We ran DFT (LDA) on SnGeSi2O8 [C2] (+1.5% biaxial strain in the (001) plane) and found that its theoretical minimum vertical band gap is 3.151 eV.